DFT results

r2SCAN+rVV10 gives PdSe2Br6 [P-1] a volume per atom of 30.2 A^3/atom.
r2SCAN+rVV10 gives HgSb2S4 [C2/m, monoclinic] a volume per atom of 25.1 A^3/atom.
r2SCAN+rVV10 predicts that Na4SnSe4 [P-42_1c, tetragonal] has a volume per atom of 26.4 A^3/atom.
optB86b-vdW gives BiSbCl2 [C2/m, monoclinic] a volume per atom of 30.6 A^3/atom.
r²SCAN predicts that NaLiBeF4 [R-3, rhombohedral] has a volume per atom of 11.6 A^3/atom.
r2SCAN+rVV10 gives La2Te2S [Cmc21] a volume per atom of 33.2 A^3/atom.
HSE gives RbTlH2S2 [Pm, monoclinic] a volume per atom of 25.9 A^3/atom.
r²SCAN gives Be2PdS3 [P-4m2, tetragonal] a volume per atom of 15.8 A^3/atom.